First-principles data

At the HSE06 level, O hopping between interstitial positions in InP (neutral) shows an energy barrier for three-dimensional migration of 2.48 eV.
At the r2SCAN level, Ge hopping between interstitial positions in θ-Al2O3 (space group C2/m, #12) (+4 charge state) (remark: In r2SCAN a form with the displaced host atom further from the guest, or the host further rearranged, lies up to 0.2 eV below the lowest compact form) shows a migration energy barrier along the [0 1 0] direction of 1.55 eV and an upper bound on the 3D migration barrier of 2.72 eV.
According to CCSD(T) embedded in RPA+, Au hopping between interstitial positions in α-quartz SiO2 (+1 charge state) (remark: this method missed its lab check) has a diffusion barrier along [0 0 1] of 0.32 eV.
According to r2SCAN, Cr hopping between interstitial positions in 4H-SiC (space group P63mc, #186) (+1 charge state, unpaired electrons: 1) (remark: If the spin changes on the way, to 3 unpaired electrons, the barrier in r2SCAN could be as low as 3.01 eV; If the spin changes on the way, to 3 unpaired electrons, the barrier in HSE06 could be as low as 3.01 eV; If the spin changes on the way, to 5 unpaired electrons, the barrier in r2SCAN in the smaller cell could be as low as 3.12 eV) has a migration energy in the (0 0 1) plane of 3.22 eV.
At the HSE06 level, Be hopping between interstitial positions in bixbyite Y2O3 (space group Ia-3, #206) (+2 charge state) shows an energy barrier for three-dimensional migration of 2.14 eV.
At the HSE06 level, Br hopping between interstitial positions in diamond-cubic C (+1 charge state) (remark: not checked against measurements) shows a migration barrier in all three dimensions of 5.53 eV.
According to HSE06, O hopping between interstitial positions in fluorite-type CaF2 (space group Fm-3m, #225) (neutral) has an energy barrier for three-dimensional migration of 0.49 eV.
According to RPA+ on HSE06's orbitals, O hopping between interstitial positions in AlAs (neutral) (remark: The program warned of excitonic_instability at the lowest form or on the highest hop, so an electronic state may not be the lowest) has a migration barrier in all three dimensions of 1.51 eV.
According to r2SCAN, Ni migration by the interstitial mechanism in WS2 (space group P63/mmc) (bulk 2H, charge 0) has a migration energy in the (0 0 1) plane of 1.22 eV.
According to HSE06, Be migration by the interstitial mechanism in GeO2 (space group P42/mnm) (rutile, charge +2) has a migration energy barrier along the [0 0 1] direction of 0.61 eV.
At the RPA+ on HSE06's orbitals level, Ag hopping between interstitial positions in ordered zinc-blende In0.5Ga0.5As (+1 charge state) (remark: The program warned of gap_may_close) shows a migration barrier in all three dimensions of 0.35 eV.
At the HSE06 level, C hopping between interstitial positions in rhombohedral AlLaO3 (space group R-3c, #167) (-2 charge state) shows an energy barrier for three-dimensional migration of 2.24 eV.